DFT results

With PBEsol, we obtain for AgIn4La5 (110) [P4/mmm] (film thickness 10.4 Å) a vacuum work function of 2.88 eV. With HISS, we obtain for Ca2F2S (10-11) [P-3m1] (film thickness 9.0 Å) (remark: doubtful: it includes the strain energy of another functional's geometry) a surface energy γ of 1.29 J m⁻². With PBEsol, we obtain for the point defect Zr_{Mg} in antifluorite magnesium silicide (Zr doping level: 6.25%) (remark: doubtful: the moment doesn't fit the electron count, so bands are partly filled on this k-mesh) a total spin magnetic moment of the cell of 1.482 μB and a highest spin magnetic moment among all atomic sites of 0.351 μB. Calculations on Al2As2GaP (001) [Immm] (film thickness 5.7 Å) with r²SCAN+D3(BJ) yield a vacuum work function of 4.82 eV. Calculations on Os substituting for Ir in IrAs3 [Im-3] (1 in 8) with r2SCAN yield a substitutional energy of 1.40 eV. With PBEsol, we obtain for Al10CuNi8Rh [I4/mmm] an atomic volume of 12.0 Å³/atom. Calculations on In2Se (indium(I) selenide) [P6_3/mmc] with TM (remark: doubtful) yield a DOS within ~0.4 eV of EF of 0.300 states/eV per atom. Calculations on the point defect V_{Hf}[0] in HfPtSe2Te2 [P-3m1] (relative to the pure elements, supercell of 24 atoms) with HSE06 (remark: doubtful: it includes the strain energy of another functional's geometry) yield a formation enthalpy of 5.08 eV. With HSE06, we obtain for the (001) surface of Y2Ta2C3 [C2/m] (10.9 Å film) (remark: doubtful: it includes the strain energy of another functional's geometry) a surface energy γ of 1.94 J m⁻². With OFR2, we obtain for Ag2Pd9Sc [P4/mmm] a DOS within ~0.4 eV of EF of 0.840 states/eV per atom. With BLYP, we obtain for Al2AuCu3 (001) [I4_1/amd] (film thickness 5.7 Å) (remark: doubtful) a vacuum work function of 3.92 eV. Calculations on the point defect Re_{W} (site 2 of 3) in Mo5W7 [Cmmm] (substitution level 1/14) with r2SCAN yield an a-axis lattice constant of 6.323 angstrom, a b of 18.92 angstrom, a length of lattice vector c of 3.160 angstrom, an average distance from the impurity site to the 8 nearest atoms of 2.733 angstrom and a relative change in volume per atom of -0.295 %. With LDA, we obtain for PdPtGe [P4/nmm] a DOS within ~0.4 eV of EF of 0.186 states/eV per atom. With r2SCAN, we obtain for HfTaN [P4/nmm] an a-axis lattice constant of 3.303 angstrom, a length of lattice vector c of 7.738 angstrom, a density of 14.69 g/cm3, an average distance from each atom to its closest neighbor of 2.164 angstrom and a smallest interatomic separation of 2.153 angstrom. With r²SCAN+SOC, we obtain for C4Mo3Ta3 (110) [P4mm] (film thickness 8.8 Å) a DOS within ~0.2 eV of EF of 0.468 states/eV per atom. Calculations on Ca3RhSr [R-3m] with r²SCAN+D3(BJ)-ATM yield a DOS within ~0.4 eV of EF of 0.724 states/eV per atom. With TM, we obtain for the point defect Pt_{Au} (next to 6 Au and 6 Cu) in Au7Cu2 [P-31m] (substitution level 1/21) (remark: doubtful: it includes the strain energy of another functional's geometry) a substitutional energy of -0.21 eV. With PET-OMat-S (machine-learned potential), we obtain for the point defect He_{i}[0] in AcN4PZn2 [I-42m] (relative to the pure elements, supercell of 32 atoms) a formation enthalpy of 1.76 eV. With r2SCAN, we obtain for the point defect V_{Co}[0] in Co2CuTa [P4/mmm] (supercell of 32 atoms) a mean outward relaxation of the nearest neighbours around the defect of -0.010 angstrom and a maximum displacement of a host atom from its unrelaxed position of 0.052 angstrom. Calculations on Au2BiMg [P4/mmm] with PET-OMat-S (machine-learned potential) yield a bulk modulus B0 of 80 GPa. With MACE-MPA-0 (machine-learned potential), we obtain for BaCa6 [R-3] an E_form of 0.02 eV/atom. With PBEsol, we obtain for BaGa2GeIn (100) [C2] (film thickness 9.7 Å) an average distance from each atom to its closest neighbor of 2.777 angstrom, a distance between the top and bottom atomic planes of the slab of 7.917 angstrom and a smallest interatomic separation of 2.530 angstrom. Calculations on GeO14Sc4Si3 [P1] with rigid-ion Morse (force field) yield a Voigt–Reuss–Hill shear modulus of 78.99 GPa, an E_Hill of 201.5 GPa, a maximum zone-centre phonon frequency ω_max of the modelled cell of 1080 1/cm, a mixing energy relative to Sc2Si2O7 and Sc2Ge2O7 in the P21/c structure of 4.239 meV/atom, a Hill-averaged Poisson ratio of 0.276 and an isotropic aggregate VP of 8.416 km/s. With r2SCAN, we obtain for Cu2HfSe4Tl2 (010) [C2/m] (film thickness 5.8 Å) an ionization potential (IP) of 4.52 eV. Calculations on CoFe4 (001) [Fmmm] (film thickness 9.9 Å) with HSEsol yield a DOS within ~0.2 eV of EF of 0.466 states/eV per atom, an electron spin polarization in an energy window around EF of -50.58 % and a highest spin magnetic moment among all atomic sites of 3.111 μB. With r2SCAN, we obtain for Mo substituting for V in Hf2Nb2VC5 [R3m] (1 in 4) a DOS within ~0.4 eV of EF of 0.296 states/eV per atom. Calculations on the point defect Ge_{Sn} (site 1 of 3) in Al2N8Sn3Zn3 [Pm] (substitution level 1/6) with HSE06 yield a DOS within ~0.4 eV of EF of 0.066 states/eV per atom. With optPBE-vdW, we obtain for Cd substituting for Ca (site 2 of 3) in SrCa6Mg2 [P4/mmm] (1 in 24) a DOS within ~0.4 eV of EF of 1.129 states/eV per atom. With PBEsol, we obtain for the (11-20) surface of La3P2 [R-3m] (8.3 Å film) a surface energy γ of 1.04 J m⁻². Calculations on the point defect Cd_{Ta} (site 1 of 2) in 4Hc-tantalum diselenide [P6_3mc] (substitution level 1/12) with HSE06+D3(BJ) yield a DOS within ~0.4 eV of EF of 0.467 states/eV per atom. Calculations on SrIrIn2Ga2 [Pmma] with BEEF-vdW (remark: doubtful: it includes the strain energy of another functional's geometry) yield an E_form of -0.42 eV/atom. Calculations on the (0001) surface of Pt2AuTe3 [P-3m1] (15.3 Å film) with optB88-vdW yield a DOS within ~0.2 eV of EF of 0.324 states/eV per atom.